Within r2SCAN+rVV10, substitutional S on the Cl site (SCl) in CoAgRb2Cl6 in Fm-3m (site fraction 1/24) (remark: doubtful: the run may have ended in a false, metastable or unconverged electronic or spin state) is found to have a net spin moment of the cell of 9.002 μB and a largest spin moment on one atom of 2.260 μB.

Mo substituting for Cr in Ba2ZrCrO6 in Fm-3m (1 in 4) was studied in hybrid DFT (HSE06), where its net spin moment of the cell equals 8 μB and its largest spin moment on one atom equals 2.624 μB.